[r²SCAN molecular dynamics] Si(100)-(2×1), with one H on each dimer atom, after adding 5.1 HF per nm², one impact of a neutral 25 eV Ar atom, projectile launched perpendicular to the surface, aimed to miss fluorine at height 0.4 Å by 1.55 Å and silicon at depth 0.5 Å by 1.44 Å, 0 K substrate, negative depths lie above the highest host atom (remark: one trajectory, not a mean): gain in potential energy (at 32.3 fs) = 5.50 eV, gain in potential energy (at 39.9 fs) = 7.62 eV, gain in potential energy (at 93.1 fs) = 11.35 eV, gain in potential energy (at 201.8 fs) = 15.25 eV, gain in potential energy (at 327.3 fs) = 10.91 eV, gain in potential energy (at 423.6 fs) = 8.68 eV
[r²SCAN molecular dynamics] amorphous Al₂O₃ with fluorine, reconstructed, one impact of a neutral 25 eV Ar atom, perpendicular impact on a slab at 0 K, lateral offsets of 0.41 Å from Al lying 1.6 Å below the uppermost host atom and 1.94 Å from O lying 0.8 Å below it, depth negative above that atom (remark: one trajectory, not a mean; a learned potential made the glass): gain in potential energy (at 1.2 fs) = -0.05 eV, gain in potential energy (at 7.1 fs) = 0.01 eV, gain in potential energy (at 13 fs) = 0.68 eV, gain in potential energy (at 19 fs) = 4.02 eV, gain in potential energy (at 25.4 fs) = 13.69 eV, gain in potential energy (at 28.3 fs) = 13.57 eV
[r²SCAN molecular dynamics] amorphous SiO2 with 4.1 Si-CH3 per nm², one impact of a neutral 25 eV Xe atom, incident along the normal, aimed at a point 0.1 Å from the highest Si atom, on a line that passes 1.28 Å from H 1.7 Å above the top and 1.40 Å from C 0.8 Å above the top, slab at 0 K, depths below the host's highest atom, negative above it (remark: the total energy wasn't well conserved; one trajectory, not a mean; a learned potential made the glass): gain in potential energy (at 479.1 fs) = 5.76 eV, gain in potential energy (at 519.6 fs) = 5.25 eV
[r²SCAN molecular dynamics] restructured variant of non-crystalline Si₃N₄ carrying both NH and F, one impact of a neutral 50 eV Ar atom, angle of incidence 30° (normal = 0°), 0.63 Å from N 1.0 Å below the top and 1.27 Å from H 0.8 Å below the top, 0 K, depth below the topmost host atom, negative for positions above it (remark: one trajectory, not a mean; a learned potential made the glass): gain in potential energy (at 24.2 fs) = 13.98 eV, gain in potential energy (at 28 fs) = 11.27 eV, gain in potential energy (at 51.1 fs) = 23.77 eV, gain in potential energy (at 89.9 fs) = 29.25 eV, gain in potential energy (at 110.1 fs) = 28.39 eV, gain in potential energy (at 146.5 fs) = 25.73 eV
[r²SCAN molecular dynamics] initially bare monoclinic HfO2(-111), then modified (O replaced by 2 F: 10.7 per nm²), recoil ejection of HfF2 from the surface, kick along the outward normal to the group HfF2 as a whole, which has 4 Hf-F bonds to the surface and whose Hf lies 1.63 Å below the highest atom, 1.31 nm² cell at 0 K, one trajectory after a recoil of 10.88 eV (remark: may be off, as the trajectory didn't conserve energy well): gain in potential energy (at 16.85 fs) = 1.04 eV, gain in potential energy (at 34.72 fs) = 2.45 eV, gain in potential energy (at 55.72 fs) = 3.73 eV, gain in potential energy (at 82.72 fs) = 5.38 eV, gain in potential energy (at 109.72 fs) = 6.12 eV, gain in potential energy (at 147.46 fs) = 4.53 eV
[r²SCAN molecular dynamics] HF/Ge(100) at a coverage of 6.3 HF per nm² (starting from the clean p(2×2) buckled-dimer surface), recoil ejection of GeF2 from the surface, COM kick to GeF₂ along the outward normal, E_recoil = 3.928 eV, 2 Ge-Ge bonds to slab, group's Ge at depth 3.38 Å from topmost atom, A_cell = 1.28 nm², T = 0 K, one run: gain in potential energy (at 391.3 fs) = 2.82 eV, gain in potential energy (at 470.8 fs) = 2.84 eV, gain in potential energy (at 557.8 fs) = 2.90 eV
[r²SCAN molecular dynamics] surface obtained by adding 4.4 O atoms per nm² to bare Al(110), recoil ejection of AlO from the surface, outward normal recoil on the AlO moiety as a whole, bridging ligands shared with neighbours included, surface coordination 1 Al-Al/3 Al-O/1 O-Al, Al 0.94 Å down from the highest atom, 0.90 nm² surface cell, 0 K, 11.85 eV, one trajectory: gain in potential energy (at 108.25 fs) = 8.40 eV, gain in potential energy (at 178.38 fs) = 9.01 eV, gain in potential energy (at 206.05 fs) = 7.02 eV, gain in potential energy (at 235.59 fs) = 7.39 eV, gain in potential energy (at 259.22 fs) = 8.60 eV
[r²SCAN molecular dynamics] uncovered Cu(111) substrate, one impact of a neutral 50 eV Ar atom, 30° off normal, 0 K slab, initial line of flight 0.53 and 1.92 Å from two Cu atoms of the top layer, depth z positive into the slab from the outermost host atom (remark: one trajectory, not a mean): gain in potential energy (at 0.8 fs) = -0.03 eV, gain in potential energy (at 5 fs) = -0.02 eV, gain in potential energy (at 9.2 fs) = 0.11 eV, gain in potential energy (at 13.4 fs) = 0.67 eV, gain in potential energy (at 17.6 fs) = 2.59 eV, gain in potential energy (at 22.1 fs) = 13.77 eV